Simulation summary

Task: estimate the HSE06 result for SnRu4Ge2Si [P1, No. 1].
Answer: computed minimum direct energy gap 0.59 eV and computed electronic band gap Eg with SOC included 0.39 eV

Q: What does r2SCAN+rVV10 give for Ti2Sc8KCsB16O4 [P2/m, No. 10]?
A: The ΔEf is -1.42 eV per atom.